Sn (Imma), (100) surface, 8.6 Å film by GGA-PBE (remark: doubtful: the k-mesh, or the interpolation on it, may be too coarse) → density of states within about 0.2 eV of the Fermi level 0.604 states/eV per atom
1T-VTe2 (P-3m1), sheet, 1 layer by DFT-LDA → density of states within about 0.2 eV of the Fermi level 0.693 states/eV per atom, spin polarisation near the Fermi level -20.99 %, largest spin moment on one atom 0.728 μB
MoGe2, (001) thin film, about 12 Å thick, with Si for the outermost Ge by r²SCAN → density of states within about 0.2 eV of the Fermi level 0.414 states/eV per atom
SnSb (I-4m2), (100) surface, 14.9 Å film by GGA-PBE → density of states within about 0.2 eV of the Fermi level 0.526 states/eV per atom